Computed values

| crystal | symmetry | system | method | remark | result |
|---|---|---|---|---|---|
| Zn3Ga2O6 | R3m | nitrogen replacing oxygen (N_{O}) (site 5 of 6), 16.7% N-doped | LDA | - | net spin moment of the cell 0.960 μB; largest spin moment on one atom 0.520 μB |
| ordered Ta0.5Nb0.5Co2 | F-43m | neutral tantalum-site vacancy (V_{Ta}), 24 atoms per supercell | LAK | doubtful | net spin moment of the cell 29.98 μB |
| delafossite CuRhO2 | - | lead replacing rhodium (Pb_{Rh}), sublattice concentration 1/7 | GGA-PBEsol | doubtful | net spin moment of the cell 0.397 μB; largest spin moment on one atom 0.029 μB |
| Hf3ZrS3Se5 | P3m1 | bismuth replacing hafnium (Bi_{Hf}) (site 3 of 3), sublattice concentration 1/9 | LDA | doubtful | net spin moment of the cell 0.000 μB; largest spin moment on one atom 0.000 μB |
| 2H-SiC | P6_3mc | phosphorus replacing carbon (P_{C}), sublattice concentration 1/24 | TPSS | doubtful | net spin moment of the cell 0.211 μB; largest spin moment on one atom 0.003 μB |
| ordered Hf0.5Ti0.5O2 | Cm | neutral hafnium-site vacancy (V_{Hf}) (site 2 of 2), 36 atoms per supercell | GGA-PBE | doubtful | net spin moment of the cell 4 μB |
| InGa3Se3S | P3m1 | Cd substituting for Ga (site 1 of 3), 8.33% Cd | r²SCANh+D4 | doubtful | net spin moment of the cell 0.500 μB; largest spin moment on one atom 0.052 μB |
| BN | P-6m2 | O substituting for N (site 1 of 2), 1 in 24 | r²SCAN+rVV10 | - | net spin moment of the cell 1 μB; largest spin moment on one atom 0.039 μB |
| 2H-SnS2 | - | antimony replacing tin (Sb_{Sn}), doped at 1 in 9, biaxially strained by -2.4% in the (0001) plane | vdW-DF-C09 | doubtful | net spin moment of the cell 0.007 μB; largest spin moment on one atom 0.001 μB |
| h-WO3 | P6/mmm | neutral tungsten-site vacancy (V_{W}), 24 atoms per supercell | GGA-PBE | doubtful: the moment doesn't fit the electron count, so bands are partly filled on this k-mesh | net spin moment of the cell 2.5 μB; largest spin moment on one atom 0.353 μB |
| PbSrTi2O6 | P4mm | scandium replacing strontium (Sc_{Sr}), sublattice concentration 1/4 | GGA-PBE | doubtful: the moment doesn't fit the electron count, so bands are partly filled on this k-mesh | net spin moment of the cell 0.555 μB; largest spin moment on one atom 0.086 μB |
| Ge2SSe3 | C2 | B substituting for Ge (next to 2 S and 2 Se), 1 in 12 | GGA-PBE | doubtful: the moment doesn't fit the electron count, so bands are partly filled on this k-mesh | net spin moment of the cell 0.886 μB; largest spin moment on one atom 0.280 μB |
| MgCdSnSiO6 | R3 | gold replacing magnesium (Au_{Mg}), sublattice concentration 1/4 | GGA-PBE | - | net spin moment of the cell 1 μB; largest spin moment on one atom 0.483 μB |
| InF3 | R-3c | neutral fluorine-site vacancy (V_{F}), 32 atoms per supercell | GGA-PBE | doubtful | net spin moment of the cell 0.479 μB; largest spin moment on one atom 0.074 μB |
| Mg5ZnO6 | Cmmm | neutral Mg vacancy (site 2 of 3), 24-atom cell | GGA-PBEsol | doubtful: the moment doesn't fit the electron count, so bands are partly filled on this k-mesh | net spin moment of the cell 1.875 μB; largest spin moment on one atom 0.184 μB |
| ZrS2 | - | neutral zirconium-site vacancy (V_{Zr}) in a sheet, supercell of 36 atoms at an in-plane biaxial strain of -0.75% | r²SCAN | doubtful: the moment doesn't fit the electron count, so bands are partly filled on this k-mesh | net spin moment of the cell 3 μB; largest spin moment on one atom 0.318 μB |